We ran r2SCAN on Ga4Al2P3As3 (P-4m2, No. 115) (+3% uniaxial deformation along [100]) (remark: without LO-TO splitting) and found that its ω_max(Γ) is 431 1/cm.
We ran r2SCAN on Sc2N (R-3m) (remark: without LO-TO splitting) and found that its ω_max(Γ) is 470 1/cm.
When Ga2AlPAs2 (Imm2) is calculated with PET-OMAD-S (machine-learned potential), the volume is 21.9 Å^3/atom.
We ran PBEsol on Rb2Ba2AsSb (P4mm, No. 99) and found that its volume is 45.5 Å^3/atom.